DFT results

Within r2SCAN on HSE06 geometries, Zn on Si's site next to Zn on Si's site in diamond cubic Si [Fd-3m] (charge -1, spin 1/2, about C2h symmetry, nucleus: Si with 3 Si at 2.33 to 2.36 Å and 1 Zn at 2.38 Å, with the most spin, mean of 4 alike) (remark: probably depends on the cell's size; the isotropic part lacks core polarization) is found to have an isotropic hyperfine constant a(²⁹Si) of -35.4 MHz and an axial spin-dipolar term b of the ²⁹Si A-tensor (A∥ = a$_{iso}$ + 2b) of -11.5 MHz.
Within DD-PBE0 on HSE06 geometries, a complex of a substitutional nitrogen impurity at the carbon site and a silicon vacancy in 4H-SiC (4H polytype, charge -2, spin 1/2, on the hexagonal site of C and the quasi-cubic site of Si, about C1 symmetry, nucleus: Si with 4 C at 1.84 to 1.90 Å, 1.84 Å from the atom with the most spin) (remark: the isotropic part lacks core polarization) is found to have an isotropic hyperfine constant a(²⁹Si) of 27.8 MHz and an axial spin-dipolar term b of the ²⁹Si A-tensor (A∥ = a$_{iso}$ + 2b) of 1.07 MHz.
Within PBEsol on HSE06 geometries, a platinum interstitial defect in β-Si$_{3}$N$_{4}$ [P6$_{3}$/m] (charge +1, spin 1/2, about Ci symmetry, nucleus: Si with 4 N at 1.71 to 1.77 Å, 2.82 Å from the atom with the most spin, mean of 2 alike) (remark: the isotropic part lacks core polarization) is found to have an isotropic hyperfine constant a(²⁹Si) of 1.81 MHz and an axial spin-dipolar term b of the ²⁹Si A-tensor (A∥ = a$_{iso}$ + 2b) of -0.51 MHz.